{"formula": "RhPdCu6", "sg": "P4/mmm, tetragonal", "case": "neutral antisite rhodium on the copper sublattice (next to 8 Cu, 2 Pd and 2 Rh), 32-atom simulation cell", "xc": "r²SCAN+SOC", "N(E) within ~0.4 eV of EF [states/eV per atom]": 0.687}
{"formula": "Cu2C3S3", "sg": "P-1, triclinic", "xc": "r²SCAN+SOC", "N(E) within ~0.4 eV of EF [states/eV per atom]": 0.210}
{"formula": "YbZn11", "sg": "I4_1/amd, tetragonal", "case": "substitutional indium on the zinc site (site 1 of 3), 1/22 substitution", "xc": "DFT (r2SCAN)", "remark": "doubtful", "N(E) within ~0.4 eV of EF [states/eV per atom]": 0.811}
{"formula": "PtPd3Sb", "sg": "C2/m, monoclinic", "case": "neutral antimony monovacancy, 30-atom simulation cell", "xc": "DFT (PBEsol)", "N(E) within ~0.4 eV of EF [states/eV per atom]": 0.824}
{"formula": "YNi4Al", "sg": "Cmmm, orthorhombic", "case": "neutral yttrium monovacancy, 36-atom simulation cell", "xc": "DFT (PBEsol)", "N(E) within ~0.4 eV of EF [states/eV per atom]": 0.796}
{"formula": "ThSiSe", "sg": "I4/mmm, tetragonal", "case": "substitutional indium on the silicon site, 1/10 substitution", "xc": "DFT (PBEsol)", "remark": "doubtful", "N(E) within ~0.4 eV of EF [states/eV per atom]": 0.294}
{"formula": "Ta2Nb3VC3", "sg": "P3m1", "xc": "optB88-vdW", "N(E) within ~0.4 eV of EF [states/eV per atom]": 0.465}
{"formula": "9R-BaRuO3", "sg": "R-3m", "case": "Co substituting for Ru (site 1 of 2), 11.1% Co", "xc": "DFT (r2SCAN)", "N(E) within ~0.4 eV of EF [states/eV per atom]": 0.580}